DFT results

the gas-phase dissociative electron attachment e⁻ + GeMe2(iPr) → GeMe2⁻ + iPr / PBE0-D3(BJ)//ωB97X-D3(BJ) (remark: not checked against measurements) / E<sub>th</sub> (thermochemical, 0 K) 1.20 eV
gas-phase dissociative electron attachment e⁻ + Sn(O)Me → SnO + CH3⁻ / PBE0-D3(BJ)//ωB97X-D3(BJ) (remark: not checked against measurements) / E<sub>th</sub> (thermochemical, 0 K) 0.80 eV
gas-phase dissociative ionization e⁻ + GaMe2(NMe2) → GaMe2⁺ + NMe2 + 2 e⁻ / ωB97M-V//ωB97X-D3(BJ) (remark: not checked against measurements) / E<sub>th</sub> (thermochemical, 0 K) 9.28 eV
gas-phase EI fragmentation pathway AlCl(NH₃) + e⁻ → Al(NH₃) + Cl⁺ + 2e⁻ / ωB97M-V//ωB97X-D3(BJ) (remark: not checked against measurements; a structure keeps a stray imaginary mode) / E<sub>th</sub> (thermochemical, 0 K) 18.25 eV
gas-phase ion-pair formation e⁻ + PH2(OMe) → PH2⁻ + OCH3⁺ (rearranged) + e⁻ / CCSD(T)//ωB97X-D3(BJ) (remark: not checked against measurements) / E<sub>th</sub> (thermochemical, 0 K) 9.30 eV
dissociative (e,2e) reaction of gas-phase BiS leading to S⁺ and atomic Bi / B2GP-PLYP-D3(BJ)//ωB97X-D3(BJ) (remark: not checked against measurements) / E<sub>th</sub> (thermochemical, 0 K) 13.52 eV
electron-attachment-induced fragmentation of vapor-phase MoCl<sub>5</sub>(SH) into MoCl<sub>4</sub>(SH)⁻ and neutral Cl / ωB97M-V//ωB97X-D3(BJ) (remark: not checked against measurements; far from the other functionals) / E<sub>th</sub> (thermochemical, 0 K) -3.34 eV
gas-phase dissociative electron attachment e⁻ + Ir(acac)(CO) → Ir(CO) + acac⁻, acac: acetylacetonato / B2GP-PLYP-D3(BJ)//ωB97X-D3(BJ) (remark: not checked against measurements) / E<sub>th</sub> (thermochemical, 0 K) 0.89 eV
SiH<sub>3</sub>⁻ formation through loss of neutral OH in DEA to gaseous SiH<sub>3</sub>(OH) / ωB97M-V//ωB97X-D3(BJ) (remark: not checked against measurements) / E<sub>th</sub> (thermochemical, 0 K) 3.81 eV
gas-phase dissociative electron attachment e⁻ + SiH2(OEt) → SiH2⁻ + OEt / r2SCAN-D4//ωB97X-D3(BJ) (remark: not checked against measurements; a structure keeps a stray imaginary mode) / E<sub>th</sub> (thermochemical, 0 K) 2.44 eV
gas-phase EI fragmentation BOCl + e⁻ → [BCl]⁺ + O + 2e⁻ / B2GP-PLYP-D3(BJ)//ωB97X-D3(BJ) (remark: not checked against measurements) / E<sub>th</sub> (thermochemical, 0 K) 18.02 eV
the gas-phase dissociative ionization e⁻ + PHBr2 → PBr2⁺ + H + 2 e⁻ / CCSD(T)//ωB97X-D3(BJ) (remark: not checked against measurements) / E<sub>th</sub> (thermochemical, 0 K) 11.47 eV
electron-impact dissociative attachment of IrOCl<sub>3</sub> gas forming IrOCl<sub>2</sub> and Cl⁻ / B2GP-PLYP-D3(BJ)//ωB97X-D3(BJ) (remark: not checked against measurements) / E<sub>th</sub> (thermochemical, 0 K) -1.36 eV
the gas-phase dissociative electron attachment e⁻ + CF3CH2OCF2CHF2 → CHF2CF2OCH2⁻ + CF3, parent molecule: 1,1,2,2-tetrafluoroethyl 2,2,2-trifluoroethyl ether / PBE0-D3(BJ)//ωB97X-D3(BJ) (remark: not checked against measurements) / E<sub>th</sub> (thermochemical, 0 K) 2.98 eV
electron-impact dissociative attachment of CHF<sub>2</sub>CHF<sub>2</sub> gas forming CHF<sub>2</sub>CHF and F⁻, parent molecule: 1,1,2,2-tetrafluoroethane / ωB97M-V//ωB97X-D3(BJ) (remark: not checked against measurements) / E<sub>th</sub> (thermochemical, 0 K) 1.76 eV
PH⁻ formation through loss of neutral NH<sub>2</sub> in DEA to gaseous PH(NH<sub>2</sub>) / r2SCAN-D4//ωB97X-D3(BJ) (remark: not checked against measurements; a structure keeps a stray imaginary mode) / E<sub>th</sub> (thermochemical, 0 K) 2.20 eV
gas-phase ion-pair formation e⁻ + RhCp(PMe3) → RhCp⁻ + PMe3⁺ + e⁻ / B2GP-PLYP-D3(BJ)//ωB97X-D3(BJ) (remark: not checked against measurements; a ground state's spin is unsure) / E<sub>th</sub> (thermochemical, 0 K) 9.20 eV
electron-impact fragmentation of C<sub>2</sub>H<sub>5</sub>Cl gas into a rearranged CH<sub>2</sub>ClCH<sub>2</sub>⁺ cation and the atomic anion H⁻, parent molecule: chloroethane / B2GP-PLYP-D3(BJ)//ωB97X-D3(BJ) (remark: not checked against measurements) / E<sub>th</sub> (thermochemical, 0 K) 11.33 eV
gas-phase ion-pair dissociation e⁻ + IrO<sub>2</sub> → IrO⁺ + O⁻ + e⁻ / B2GP-PLYP-D3(BJ)//ωB97X-D3(BJ) (remark: not checked against measurements; includes a large, rough spin-orbit shift) / E<sub>th</sub> (thermochemical, 0 K) 13.86 eV
polar dissociation of an isolated MoCl(CO)₃ molecule to Mo(CO)₃⁺ and Cl⁻ by electron impact / ωB97M-V//ωB97X-D3(BJ) (remark: not checked against measurements) / E<sub>th</sub> (thermochemical, 0 K) 7.90 eV
gas-phase dissociative electron attachment e⁻ + WOCl4(NHMe2) → WOCl3(NHMe2)⁻ + Cl / PBE0-D3(BJ)//ωB97X-D3(BJ) (remark: not checked against measurements; a ground state's spin is unsure) / E<sub>th</sub> (thermochemical, 0 K) 0.93 eV
dissociative (e,2e) reaction of gas-phase CHBr leading to neutral CBr and the H⁺ ion / PBE0-D3(BJ)//ωB97X-D3(BJ) (remark: a ground state's spin is unsure) / E<sub>th</sub> (thermochemical, 0 K) 16.93 eV
gas-phase dissociative ionization e⁻ + Nb(NtBu)(OH)3 → Nb(NtBu)(OH)2⁺ + OH + 2 e⁻ / B2GP-PLYP-D3(BJ)//ωB97X-D3(BJ) (remark: not checked against measurements) / E<sub>th</sub> (thermochemical, 0 K) 11.70 eV
gas-phase PF<sub>3</sub>⁺ formation via e⁻ + RhH(PF<sub>3</sub>)<sub>3</sub> → RhH(PF<sub>3</sub>)<sub>2</sub> + PF<sub>3</sub>⁺ + 2e⁻ / ωB97M-V//ωB97X-D3(BJ) (remark: not checked against measurements) / E<sub>th</sub> (thermochemical, 0 K) 13.06 eV
gas-phase dissociative ionization e⁻ + SiH2Ph → SiH2 + Ph⁺ + 2 e⁻ / r2SCAN-D4//ωB97X-D3(BJ) (remark: not checked against measurements) / E<sub>th</sub> (thermochemical, 0 K) 11.64 eV
gas-phase ion-pair dissociation e⁻ + RuH(PF<sub>3</sub>)<sub>3</sub> → Ru(PF<sub>3</sub>)<sub>3</sub>⁺ + H⁻ + e⁻ / B2GP-PLYP-D3(BJ)//ωB97X-D3(BJ) (remark: not checked against measurements) / E<sub>th</sub> (thermochemical, 0 K) 9.74 eV
gas-phase ion-pair dissociation e⁻ + AuCl(NH<sub>3</sub>) → Au(NH<sub>3</sub>)⁺ + Cl⁻ + e⁻ / ωB97M-V//ωB97X-D3(BJ) (remark: not checked against measurements) / E<sub>th</sub> (thermochemical, 0 K) 7.43 eV
gas-phase dissociative ionization e⁻ + SiF3(NEtMe) → SiF2(NEtMe)⁺ + F + 2 e⁻ / B2GP-PLYP-D3(BJ)//ωB97X-D3(BJ) (remark: not checked against measurements) / E<sub>th</sub> (thermochemical, 0 K) 13.89 eV
gas-phase CO⁺ formation via e⁻ + Ru(CO)<sub>2</sub>(NH<sub>3</sub>) → Ru(CO)(NH<sub>3</sub>) + CO⁺ + 2e⁻ / ωB97M-V//ωB97X-D3(BJ) (remark: not checked against measurements) / E<sub>th</sub> (thermochemical, 0 K) 15.94 eV
gas-phase dissociative electron attachment e⁻ + Nb(NtBu)H → Nb(NtBu) + H⁻ / PBE0-D3(BJ)//ωB97X-D3(BJ) (remark: not checked against measurements) / E<sub>th</sub> (thermochemical, 0 K) 2.10 eV
the gas-phase dissociative ionization e⁻ + 1,3-C4H6 → CH2CHCCH2 + H⁺ + 2 e⁻, parent molecule: 1,3-butadiene / r2SCAN-D4//ωB97X-D3(BJ) / E<sub>th</sub> (thermochemical, 0 K) 17.54 eV
gas-phase dissociative electron attachment e⁻ + Cu(dmap)2 → Cu(dmap) + dmap⁻, dmap: 1-dimethylamino-2-propoxo / r2SCAN-D4//ωB97X-D3(BJ) (remark: not checked against measurements) / E<sub>th</sub> (thermochemical, 0 K) 2.24 eV